DFT results

hcp metallic lead, hexagonal close-packed starting structure / r2SCAN / polycrystalline shear wave velocity: 1.002 km s⁻¹ / Debye temperature Θ_D from the average sound velocity: 107.3 K; vs experiment: Pb (Fm-3m): transverse speed of sound 700 m/s, or 0.7 km/s (rolled); Pb (phase not stated): Debye temperature 105 K (low temperature limit)
ordered MgSi0.5Ge0.5O3 [C2/m, No. 12] / rigid-ion Morse (force field) / polycrystalline shear wave velocity: 3.998 km s⁻¹ / Debye temperature Θ_D from the average sound velocity: 641.5 K
Al3IrRh2Ru3Ti3 [Imm2, No. 44] / PBEsol / polycrystalline shear wave velocity: 3.753 km s⁻¹ / Debye temperature Θ_D from the average sound velocity: 519.4 K
ordered NaSe0.25S0.75 [P3m1, No. 156] / PBEsol / polycrystalline shear wave velocity: 2.402 km s⁻¹ / Debye temperature Θ_D from the average sound velocity: 282.2 K
ordered Ba0.5Sr0.5Ca2P2 [C2/m, No. 12] / PBE0 / polycrystalline shear wave velocity: 2.952 km s⁻¹ / Debye temperature Θ_D from the average sound velocity: 315.2 K
O2SSeSnSr2 [Cm, No. 8] / SevenNet-l3i5 (machine-learned potential) / polycrystalline shear wave velocity: 2.069 km s⁻¹ / Debye temperature Θ_D from the average sound velocity: 248.3 K
ordered Hf1.5Ti1.5Fe2Ni [I4/mmm, No. 139] / PET-OMat-S (machine-learned potential) / polycrystalline shear wave velocity: 2.030 km s⁻¹ / Debye temperature Θ_D from the average sound velocity: 280.4 K
Cu3Pt [Cmmm, No. 65] / PBEsol / polycrystalline shear wave velocity: 2.303 km s⁻¹ / Debye temperature Θ_D from the average sound velocity: 332.4 K
C4Ca3Fe4La [I4mm, No. 107] / PET-OMat-S (machine-learned potential) / polycrystalline shear wave velocity: 3.320 km s⁻¹ / Debye temperature Θ_D from the average sound velocity: 426.5 K
FeIr6Ru [Cmmm, No. 65] / MACE-MPA-0 (machine-learned potential) (remark: not the ground state) / polycrystalline shear wave velocity: 3.342 km s⁻¹ / Debye temperature Θ_D from the average sound velocity: 457.0 K
HfTiRuPtSb2 [Cc] / SevenNet-l3i5 (machine-learned potential) / polycrystalline shear wave velocity: 2.028 km s⁻¹ / Debye temperature Θ_D from the average sound velocity: 248.2 K
CrB-type vanadium monoboride [Cmcm, No. 63] / r2SCAN / polycrystalline shear wave velocity: 6.569 km s⁻¹ / Debye temperature Θ_D from the average sound velocity: 1035 K